* monoclinic Ga₃AlP₂As₂ (Cm, #8): PET-OMat-S (machine-learned potential) mean atomic volume 22 Å³/atom
* monoclinic ZnSnSe₂ (Pm, #6): HSE06@PBE calculated bandgap energy 0.6 eV
* hexagonal ordered Hf₀.₅Zr₀.₅C (P-6m2, #187): PBE DOS within ~0.4 eV of E_F 0.171 states/eV per atom
* platinum disulfide (PtS₂), nanosheet, bilayer, 0° twist, S over deeper-lying S: HSE06@PBE electron affinity (EA) 4.6 eV
* rhombohedral Bi₂AlRuO₆ (R3, #146), superlattice, 1/1 stacking: MACE-MPA-0 (machine-learned potential) G_VRH 40.15 GPa, VRH-averaged elastic modulus E 107.0 GPa, frequency of the highest optical mode at Γ in the computed cell 575.2 cm^-1, ν (Hill average) 0.333, polycrystalline longitudinal elastic wave velocity v_l 4.286 km s⁻¹, v_t (polycrystal) 2.146 km s⁻¹
* monoclinic HfTiZr₂N₄ (P2/m, #10), superlattice, 2/2 stacking: PET-OMat-S (machine-learned potential) K_0 241 GPa
* orthorhombic CsKNa₂Au₄ (Pmmm, #47), superlattice, 2/2 stacking: MACE-MPA-0 (machine-learned potential) E_form -0.3 eV atom⁻¹
* hexagonal MoWS₂Se₂ (P-6m2, #187), superlattice, 1/1 stacking: PBE+D3(BJ) frequency of the highest optical mode at Γ in the computed cell 455.4 cm^-1, directionally averaged hole effective mass (harmonic mean) 0.750 m_e, G_VRH 46.41 GPa, VRH-averaged elastic modulus E 111.0 GPa, C11 218.6 GPa, C12 45.44 GPa